Simulation summary

| formula | symmetry | theory | calculated minimum direct band gap (G0W0+SOC) [eV] | calculated ΔE<sub>g</sub> (direct minus fundamental, SOC-corrected G0W0) [eV] |
|---|---|---|---|---|
| RuZn2Cl6 | C2/m, #12 | G0W0@r²SCAN (with r²SCAN's spin-orbit coupling added) | 3.77 | 0.00 |